First-principles data

Task: estimate the r2SCAN ΔSCF on r2SCAN+rVV10 geometries result for an F atom (bonded to Mo; F-Mo 1.83 Å; one of 2 alike) of intact adsorbed MoF6 on hydroxylated β-Ga₂O₃(010) surface with 5.8 terminal and 5.8 bridging OH groups per nm² (coverage 0.73 per nm²) (remark: not checked against measurements; at best metastable, as a reacted form is lower; a bond of the surface opens).
Answer: F 1s BE shift, initial-state part (reference: F bonded to Mo in gas-phase MoF₆) -0.72 eV